First-principles data

## low quartz (silica), Sc-for-Si substitution, charge 0, spin 1/2, about C1 symmetry
DD-PBE0 on HSE06 geometries results
remark: HSE06, which gave the structure, may spread the hole too far
spin population summed over all O atoms: 1.02 electrons
spin population summed over all Sc atoms: -0.01 electrons
spin population summed over all Si atoms: -0.01 electrons